Crystal & Symmetry & Case & Functional & Remark & Result \\
\hline
single Pd atom on free-standing pristine h-BN monolayer & - & transition-state structure for through-plane migration across the sheet & r2SCAN+rVV10 & - & distortion energy of the sheet 10.90 eV \\
dissociative (e,2e) ionization of gas-phase In(SH)$_{3}$ to SH⁺ and neutral In(SH)$_{2}$ & - & - & r2SCAN-D4//ωB97X-D3(BJ) & not checked against measurements & 0 K thermochemical limit for the reaction 13.31 eV \\
gas-phase ion-pair process e⁻ + W(PF$_{3}$)$_{2}$ → W(PF$_{3}$)⁺ + PF$_{3}$⁻ + e⁻ & - & - & r2SCAN-D4//ωB97X-D3(BJ) & not checked against measurements & 0 K thermochemical limit for the reaction 8.93 eV \\
hydrogenated amorphous silicon carbonitride (SiCN:H) with 39% H (modelled as Si36N22C28H54) & - & reaction Si-H + HCl → Si-Cl + H2 of one molecule with one Si-H bond, at one 1.49 Å bond picked for a low transition state, with the attacked Si bonded to 1 H, 1 N and 2 C, and the leaving H to 1 Si, before the molecule comes & r2SCAN+rVV10 & the glass is a bond-switching model & attacked-Si Bader charge 2.83 e; net Bader charge on the departing H -0.68 e \\
h-GaN (layers fixed flat) with 41.7% Sc on the cation sublattice in fully substituted c-axis columns & - & supercell of Ga$_{28}$Sc$_{20}$N$_{48}$, σ$_{ij}$ = 0 for all components & HSE06 on r2SCAN+rVV10 geometries & not checked against measurements & valence band edge relative to the wurtzite VBM, with levels aligned at the anions 0.95 eV; ΔCBM vs. wurtzite, anion alignment -0.23 eV \\
amorphous InGaZnO$_{4}$ with a low mass density of 4.75 g cm⁻³ & - & O atom (neighbours Ga at 1.82 Å (which has 4 O), Zn at 1.92 Å (4 O), In at 2.05 Å (5 O)), pristine, quenched model 3 & LAK ΔSCF on r2SCAN geometries & not checked against measurements; a learned potential made the glass & O 1s core-level binding energy shift relative to the O average in the defect-free film -0.01 eV \\
Al & Fm-3m & Ta substitutional, supercell with 108 lattice sites & DFT (r2SCAN) & - & Bader charge on Ta -1.00 e; nearest Ta–Al separation 2.81 Å; Ta off-site displacement 0.00 Å; coordination number of Ta 12; defect relaxation volume 1.5 Å³; hydrostatic component of the elastic dipole, Tr(P)/3 0.8 eV \\
tetragonal (P42/nmc) ZrO2 with Ca on 3.12% of the cation sites, compensating vacancies on 1.56% of the O sites and uncompensated vacancies on 1.56% of the O sites & - & stress-free, one quasi-random Zr31CaO62 cell & DFT-LDA & not checked against measurements & ε$_{∞}$ (mean) 5.86 \\
interstitial O in amorphous In-Zn-O with an In/Zn atomic ratio of 2/1 & - & site forming a peroxide in charge state 0, one O bonded to Zn (2.08 Å) and two In (2.18 and 2.44 Å), the other to two In (2.26 and 2.27 Å) & HSE06 (relaxed in HSE06) & a learned potential made the glass; not checked against measurements, and a related check on crystals missed; the RPA puts such levels lower in energy; one site in one model; includes a lasting rearrangement of the glass & charge-state transition level (2-/0) under the CBM 0.83 eV \\
gaseous OsS3 & - & name: osmium trisulfide & B2GP-PLYP-D3(BJ)//ωB97X-D3(BJ) & not checked against measurements & VIE 9.74 eV; vertical electron affinity (VEA) 2.17 eV; EA_adiab 2.38 eV; anion VDE 2.33 eV \\
Au-for-Ru substitution in amorphous Ru$_{50}$Ta$_{50}$ & - & mean value over the sites sampled & RPBE on r2SCAN geometries & not checked against measurements; a learned potential made the glass; only 1 site gave a value; sites were chosen for an easy hop of the host's atom & attractive interaction energy with a neighbouring Ru vacancy (negative if repulsive) 0.24 eV; E$_{m}$ (hop into adjacent Ru vacancy) 0.73 eV \\
Si(CH$_{3}$)$_{2}$(OH)–OSiH$_{3}$ + F⁻(aq) (Si–O cleavage, low-k OSG cluster model) & - & associative attack at 1 molar etchant, with 3 more water molecules included explicitly & DLPNO-CCSD(T)/CBS//B3LYP-D4 plus ωB97M-V/SMD solvation & this method missed its lab check & Gibbs energy change ΔG for forming the prereaction complex from the separated reactants at 25 °C 30.6 kJ/mol; G(TS1) − G(separated reactants) for Si–F formation at 25 °C 72.5 kJ/mol; free energy ΔG of the reaction intermediate referenced to infinitely separated reactants (adduct, 25 °C) 64.5 kJ/mol; G$_{rel}$(TS2) at 25 °C (Si–O bond rupture, isolated reactants = 0) 81.6 kJ/mol; ΔG of the product complex vs. separated reactants (25 °C) 38.4 kJ/mol \\